| compound | symmetry | case | functional | result |
|---|---|---|---|---|
| Ti2MoCo2IrSi3 | Pm | - | GGA-PBEsol | density of states within about 0.4 eV of the Fermi level 0.762 states/eV per atom; energy of mixing from Ti2MoCo3Si3 and Ti2MoIr3Si3 in the Amm2 structure -1.378 meV/atom |
| 4Ha-TaSe2 | - | I dopant on a Se site (site 1 of 4), 1/24 substitution | HSE06+D3(BJ) | density of states within about 0.4 eV of the Fermi level 0.522 states/eV per atom |